- B5P2AsSb2 (C2): HLE17 (remark: doubtful) average electron effective mass 0.33 m0
- MgCd2Hg2O5 (P1): ωB97X calculated Eg 5.32 eV
- InAl4PAs4 (R3m), ε_biax = +1% in the (0001) plane: r2SCAN lattice parameter a 4.082 Å, c 49.39 Å, theoretical density 3.868 g/cm^3, mean nearest-neighbour distance 2.452 Å, shortest Al–neighbor distance in the first coordination shell 2.375 Å, longest Al–neighbour distance in the first coordination sphere 2.486 Å
- Li3F2Cl (P-3m1): WC formation energy -2.61 eV per atom